Task: estimate the LAK on r2SCAN geometries result for a Zn atom (bonded to 4 O at 1.96 to 2.07 Å) in amorphous InGaZnO4 of low density (5.53 g/cm³) (defect-free, quenched sample 5) (remark: such values missed their lab check; a learned potential made the glass).
Answer: C_Q(⁶⁷Zn) 41.9 MHz

Task: estimate the HSE06 on r2SCAN geometries result for a Zn atom (bonded to 4 O; 2.43 Å from the defect) at an O vacancy (charge 0; the missing O was bonded to 1 In, 1 Ga and 2 Zn; nearest metals Ga at 1.7 Å, In at 1.9 Å, Zn at 2.4 Å, Zn at 2.9 Å and Zn at 2.9 Å) in amorphous In-Ga-Zn-O (In:Ga:Zn = 3:1:2) (remark: such values missed their lab check; a learned potential made the glass; includes a lasting rearrangement of the glass).
Answer: C_Q(⁶⁷Zn) 38.5 MHz

Task: estimate the HSE06 on r2SCAN geometries result for a Zn atom (bonded to 4 O; 3.23 Å from the defect) at interstitial H (charge -1; as a hydroxyl; nearest metals Zn at 2.3 Å, Zn at 2.4 Å, In at 2.7 Å, Zn at 2.7 Å and Zn at 2.8 Å) in indium zinc oxide (amorphous, 1 In per 3 Zn) (remark: such values missed their lab check; a learned potential made the glass; it may ionize in a larger cell; metals trap two of the electrons, and in HSE06 such forms are almost never as stable as charge +1).
Answer: C_Q(⁶⁷Zn) 18.5 MHz

Q: What does HSE06 on r2SCAN geometries give for a Zn atom (bonded to 4 O; 3.94 Å from the defect) at an O vacancy holding one H (charge -1; as H on metal; the missing O was bonded to 1 In, 1 Ga and 1 Zn; nearest metals Ga at 2.0 Å, In at 2.1 Å, Zn at 2.4 Å, In at 3.2 Å and Zn at 3.5 Å) in amorphous In-Ga-Zn-O (In:Ga:Zn = 1:1:4) (remark: such values missed their lab check; a learned potential made the glass; it may ionize in a larger cell; metals trap two of the electrons, and in HSE06 such forms are almost never as stable as charge +1; the sign means little, as η is near 1)?
A: The C_Q(⁶⁷Zn) is -14.9 MHz.